Calculated properties

CuNa₂As (Cmcm), conduction-band electrons by HSE06 + SOC => Seebeck coefficient at 300 K (doping 1e+18 per cm³) -439 μV/K, Seebeck coefficient at 300 K (doping 1e+19 per cm³) -254 μV/K, Seebeck coefficient at 300 K (doping 1e+20 per cm³) -108 μV/K, Seebeck coefficient at 300 K (doping 1e+21 per cm³) -32 μV/K
InBiSe₃ (Cmc2₁), conduction-band electrons by r2SCAN + SOC (remark: The undoped crystal's own electrons and holes change the coefficient by 10 μV/K or more up to 10¹⁸ per cm³ at 900 K, and the second set's often at heavier doping and lower temperature too. Those values hang on the gap, and on giving electrons and holes the same relaxation time. r2SCAN usually makes a gap too narrow. HSE06 gives these bands a gap of 1.15 eV) => Seebeck coefficient at 300 K (doping 1e+18 per cm³) -333 μV/K, Seebeck coefficient at 300 K (doping 1e+19 per cm³) -157 μV/K, Seebeck coefficient at 300 K (doping 1e+20 per cm³) -86 μV/K, Seebeck coefficient at 300 K (doping 1e+21 per cm³) -40 μV/K
Ca3Al2O6 (I4/mmm), holes by r2SCAN + SOC => Seebeck coefficient at 300 K (doping 1e+18 per cm³) 549 μV/K, Seebeck coefficient at 300 K (doping 1e+19 per cm³) 351 μV/K, Seebeck coefficient at 300 K (doping 1e+20 per cm³) 155 μV/K, Seebeck coefficient at 300 K (doping 1e+21 per cm³) 45 μV/K
Hg₃Te₂Cl₂ (I2₁3), conduction-band electrons by r2SCAN + SOC => Seebeck coefficient at 300 K (doping 1e+18 per cm³) -520 μV/K, Seebeck coefficient at 300 K (doping 1e+19 per cm³) -324 μV/K, Seebeck coefficient at 300 K (doping 1e+20 per cm³) -142 μV/K, Seebeck coefficient at 300 K (doping 1e+21 per cm³) -36 μV/K
Pt₂SeS₃ (C2/m), conduction-band electrons by HSE06 + SOC => Seebeck coefficient at 300 K (doping 1e+18 per cm³) -562 μV/K, Seebeck coefficient at 300 K (doping 1e+19 per cm³) -365 μV/K, Seebeck coefficient at 300 K (doping 1e+20 per cm³) -181 μV/K, Seebeck coefficient at 300 K (doping 1e+21 per cm³) -65 μV/K
silver metagermanate (Ag₂GeO₃) (P2₁2₁2₁), valence-band holes by r2SCAN + SOC (remark: The undoped crystal's own electrons and holes change the coefficient by 10 μV/K or more up to 10¹⁹ per cm³ at 600 K and up to 10²⁰ at 900 K, and the second set's often at heavier doping and lower temperature too. Those values, of which some even have their sign reversed, hang on the gap, and on giving electrons and holes the same relaxation time. r2SCAN usually makes a gap too narrow. HSE06 gives these bands a gap of 1.29 eV) => Seebeck coefficient at 300 K (doping 1e+18 per cm³) 599 μV/K, Seebeck coefficient at 300 K (doping 1e+19 per cm³) 403 μV/K, Seebeck coefficient at 300 K (doping 1e+20 per cm³) 213 μV/K, Seebeck coefficient at 300 K (doping 1e+21 per cm³) 70 μV/K
In2Sn3S7 (P21/m), electrons by HSE06 + SOC => Seebeck coefficient at 300 K (doping 1e+18 per cm³) -515 μV/K, Seebeck coefficient at 300 K (doping 1e+19 per cm³) -320 μV/K, Seebeck coefficient at 300 K (doping 1e+20 per cm³) -149 μV/K, Seebeck coefficient at 300 K (doping 1e+21 per cm³) -42 μV/K
cubic rubidium hexaiodostannate(IV), valence-band holes by HSE06 + SOC => Seebeck coefficient at 300 K (doping 1e+18 per cm³) 524 μV/K, Seebeck coefficient at 300 K (doping 1e+19 per cm³) 328 μV/K, Seebeck coefficient at 300 K (doping 1e+20 per cm³) 151 μV/K, Seebeck coefficient at 300 K (doping 1e+21 per cm³) 63 μV/K
HoVO4 (I41/amd), holes by r2SCAN + SOC => Seebeck coefficient at 300 K (doping 1e+18 per cm³) 720 μV/K, Seebeck coefficient at 300 K (doping 1e+19 per cm³) 522 μV/K, Seebeck coefficient at 300 K (doping 1e+20 per cm³) 325 μV/K, Seebeck coefficient at 300 K (doping 1e+21 per cm³) 147 μV/K
In₂GeS₄ (Pnma), conduction-band electrons by r2SCAN + SOC (remark: The undoped crystal's own electrons and holes change the coefficient by 10 μV/K or more up to 10¹⁸ per cm³ at 900 K, and the second set's often at heavier doping and lower temperature too. Those values hang on the gap, and on giving electrons and holes the same relaxation time. r2SCAN usually makes a gap too narrow. HSE06 gives these bands a gap of 1.30 eV) => Seebeck coefficient at 300 K (doping 1e+18 per cm³) -338 μV/K, Seebeck coefficient at 300 K (doping 1e+19 per cm³) -157 μV/K, Seebeck coefficient at 300 K (doping 1e+20 per cm³) -45 μV/K
Li2SeO4·H2O (P21), holes by r2SCAN + SOC (remark: The holes are so heavy that they may hop rather than move in bands, which the calculation assumes) => Seebeck coefficient at 300 K (doping 1e+18 per cm³) 820 μV/K, Seebeck coefficient at 300 K (doping 1e+19 per cm³) 622 μV/K, Seebeck coefficient at 300 K (doping 1e+20 per cm³) 423 μV/K, Seebeck coefficient at 300 K (doping 1e+21 per cm³) 224 μV/K
VAg₅S₄F₂ (Amm2), valence-band holes by HSE06 + SOC => Seebeck coefficient at 300 K (doping 1e+18 per cm³) 616 μV/K, Seebeck coefficient at 300 K (doping 1e+19 per cm³) 418 μV/K, Seebeck coefficient at 300 K (doping 1e+20 per cm³) 225 μV/K, Seebeck coefficient at 300 K (doping 1e+21 per cm³) 63 μV/K
Bi6TeO12 (R-3), electrons by r2SCAN + SOC => Seebeck coefficient at 300 K (doping 1e+18 per cm³) -631 μV/K, Seebeck coefficient at 300 K (doping 1e+19 per cm³) -432 μV/K, Seebeck coefficient at 300 K (doping 1e+20 per cm³) -234 μV/K, Seebeck coefficient at 300 K (doping 1e+21 per cm³) -56 μV/K
Ag₂GeTeO₆ (R3), conduction-band electrons by HSE06 + SOC => Seebeck coefficient at 300 K (doping 1e+18 per cm³) -338 μV/K, Seebeck coefficient at 300 K (doping 1e+19 per cm³) -155 μV/K, Seebeck coefficient at 300 K (doping 1e+20 per cm³) -42 μV/K
monoclinic Bi₂Rh, conduction-band electrons by r2SCAN + SOC (remark: The undoped crystal's own electrons and holes change the coefficient by 10 μV/K or more up to 10²⁰ per cm³ at 300 K, up to 10²⁰ at 600 K and up to 10²¹ at 900 K, and the second set's often at heavier doping and lower temperature too. Those values, of which some even have their sign reversed, hang on the overlap, and on giving electrons and holes the same relaxation time. HSE06 gives these bands no gap) => Seebeck coefficient at 300 K (doping 1e+18 per cm³) 18 μV/K, Seebeck coefficient at 300 K (doping 1e+19 per cm³) 14 μV/K, Seebeck coefficient at 300 K (doping 1e+20 per cm³) -20 μV/K, Seebeck coefficient at 300 K (doping 1e+21 per cm³) -46 μV/K
ZnErAsO (P4/nmm), conduction-band electrons by r2SCAN + SOC => Seebeck coefficient at 300 K (doping 1e+18 per cm³) -625 μV/K, Seebeck coefficient at 300 K (doping 1e+19 per cm³) -428 μV/K, Seebeck coefficient at 300 K (doping 1e+20 per cm³) -238 μV/K, Seebeck coefficient at 300 K (doping 1e+21 per cm³) -82 μV/K
zircon-type scandium orthoarsenate (I4₁/amd), valence-band holes by HSE06 + SOC => Seebeck coefficient at 300 K (doping 1e+18 per cm³) 695 μV/K, Seebeck coefficient at 300 K (doping 1e+19 per cm³) 498 μV/K, Seebeck coefficient at 300 K (doping 1e+20 per cm³) 306 μV/K, Seebeck coefficient at 300 K (doping 1e+21 per cm³) 147 μV/K
Ba2GaHP4O14 (P-1), holes by HSE06 + SOC => Seebeck coefficient at 300 K (doping 1e+18 per cm³) 710 μV/K, Seebeck coefficient at 300 K (doping 1e+19 per cm³) 512 μV/K, Seebeck coefficient at 300 K (doping 1e+20 per cm³) 314 μV/K, Seebeck coefficient at 300 K (doping 1e+21 per cm³) 124 μV/K
Au₂P₃ (C2/m), valence-band holes by r2SCAN + SOC (remark: The undoped crystal's own electrons and holes change the coefficient by 10 μV/K or more up to 10²⁰ per cm³ at 300 K, up to 10²⁰ at 600 K and up to 10²⁰ at 900 K, and the second set's often at heavier doping and lower temperature too. Those values hang on the overlap, and on giving electrons and holes the same relaxation time. r2SCAN can close a real gap. HSE06 gives these bands no gap) => Seebeck coefficient at 300 K (doping 1e+18 per cm³) 8 μV/K, Seebeck coefficient at 300 K (doping 1e+19 per cm³) 11 μV/K, Seebeck coefficient at 300 K (doping 1e+20 per cm³) 31 μV/K, Seebeck coefficient at 300 K (doping 1e+21 per cm³) 25 μV/K
RhGaS₃ (Pnma), conduction-band electrons by HSE06 + SOC => Seebeck coefficient at 300 K (doping 1e+18 per cm³) -641 μV/K, Seebeck coefficient at 300 K (doping 1e+19 per cm³) -444 μV/K, Seebeck coefficient at 300 K (doping 1e+20 per cm³) -255 μV/K, Seebeck coefficient at 300 K (doping 1e+21 per cm³) -107 μV/K
Pd₄Zr₂HfAs₄ (Pm), conduction-band electrons by r2SCAN + SOC (remark: The undoped crystal's own electrons and holes change the coefficient by 10 μV/K or more up to 10²¹ per cm³ at 300 K, up to 10²¹ at 600 K and up to 10²¹ at 900 K, and the second set's often at heavier doping and lower temperature too. Those values, of which some even have their sign reversed, hang on the overlap, and on giving electrons and holes the same relaxation time. r2SCAN can close a real gap. HSE06 gives these bands no gap) => Seebeck coefficient at 300 K (doping 1e+18 per cm³) -7 μV/K, Seebeck coefficient at 300 K (doping 1e+19 per cm³) -8 μV/K, Seebeck coefficient at 300 K (doping 1e+20 per cm³) -11 μV/K, Seebeck coefficient at 300 K (doping 1e+21 per cm³) -20 μV/K
AgSc(SO4)2 (C2/m), electrons by r2SCAN + SOC => Seebeck coefficient at 300 K (doping 1e+18 per cm³) -669 μV/K, Seebeck coefficient at 300 K (doping 1e+19 per cm³) -471 μV/K, Seebeck coefficient at 300 K (doping 1e+20 per cm³) -278 μV/K, Seebeck coefficient at 300 K (doping 1e+21 per cm³) -113 μV/K
NbLa₂KO₆ (C2/m), valence-band holes by r2SCAN + SOC (remark: The holes are so heavy that they may hop rather than move in bands, which the calculation assumes) => Seebeck coefficient at 300 K (doping 1e+18 per cm³) 770 μV/K, Seebeck coefficient at 300 K (doping 1e+19 per cm³) 572 μV/K, Seebeck coefficient at 300 K (doping 1e+20 per cm³) 374 μV/K, Seebeck coefficient at 300 K (doping 1e+21 per cm³) 179 μV/K
BeZnS₂ (Cm), conduction-band electrons by HSE06 + SOC => Seebeck coefficient at 300 K (doping 1e+18 per cm³) -468 μV/K, Seebeck coefficient at 300 K (doping 1e+19 per cm³) -276 μV/K, Seebeck coefficient at 300 K (doping 1e+20 per cm³) -117 μV/K, Seebeck coefficient at 300 K (doping 1e+21 per cm³) -30 μV/K
CaC6 (R-3m), electrons by HSE06 + SOC => Seebeck coefficient at 300 K (doping 1e+18 per cm³) -2 μV/K, Seebeck coefficient at 300 K (doping 1e+19 per cm³) -2 μV/K, Seebeck coefficient at 300 K (doping 1e+20 per cm³) -2 μV/K, Seebeck coefficient at 300 K (doping 1e+21 per cm³) -1 μV/K
TaBa₂O₃N (Cmcm), conduction-band electrons by HSE06 + SOC => Seebeck coefficient at 300 K (doping 1e+18 per cm³) -477 μV/K, Seebeck coefficient at 300 K (doping 1e+19 per cm³) -279 μV/K, Seebeck coefficient at 300 K (doping 1e+20 per cm³) -91 μV/K
SnBiBS₄ (P2₁), conduction-band electrons by r2SCAN + SOC => Seebeck coefficient at 300 K (doping 1e+18 per cm³) -664 μV/K, Seebeck coefficient at 300 K (doping 1e+19 per cm³) -466 μV/K, Seebeck coefficient at 300 K (doping 1e+20 per cm³) -271 μV/K, Seebeck coefficient at 300 K (doping 1e+21 per cm³) -98 μV/K
ZnHgS₂ (Cm), conduction-band electrons by r2SCAN + SOC => Seebeck coefficient at 300 K (doping 1e+18 per cm³) -225 μV/K, Seebeck coefficient at 300 K (doping 1e+19 per cm³) -79 μV/K, Seebeck coefficient at 300 K (doping 1e+20 per cm³) -24 μV/K
Cd₄HgSe₅ (R3m), conduction-band electrons by r2SCAN + SOC (remark: The undoped crystal's own electrons and holes change the coefficient by 10 μV/K or more up to 10¹⁸ per cm³ at 900 K, and the second set's often at heavier doping and lower temperature too. Those values hang on the gap, and on giving electrons and holes the same relaxation time. r2SCAN usually makes a gap too narrow. HSE06 gives these bands a gap of 0.86 eV) => Seebeck coefficient at 300 K (doping 1e+18 per cm³) -156 μV/K, Seebeck coefficient at 300 K (doping 1e+19 per cm³) -51 μV/K
Be2GeSiN4 (I-4), electrons by r2SCAN + SOC => Seebeck coefficient at 300 K (doping 1e+18 per cm³) -434 μV/K, Seebeck coefficient at 300 K (doping 1e+19 per cm³) -244 μV/K, Seebeck coefficient at 300 K (doping 1e+20 per cm³) -97 μV/K, Seebeck coefficient at 300 K (doping 1e+21 per cm³) -26 μV/K
Pt₂LuB (P6₂22), conduction-band electrons by HSE06 + SOC => Seebeck coefficient at 300 K (doping 1e+18 per cm³) 22 μV/K, Seebeck coefficient at 300 K (doping 1e+19 per cm³) 22 μV/K, Seebeck coefficient at 300 K (doping 1e+20 per cm³) 18 μV/K, Seebeck coefficient at 300 K (doping 1e+21 per cm³) -30 μV/K
cadmium diphosphate (Cd₂P₂O₇) (P1̄), conduction-band electrons by r2SCAN + SOC => Seebeck coefficient at 300 K (doping 1e+18 per cm³) -386 μV/K, Seebeck coefficient at 300 K (doping 1e+19 per cm³) -197 μV/K, Seebeck coefficient at 300 K (doping 1e+20 per cm³) -61 μV/K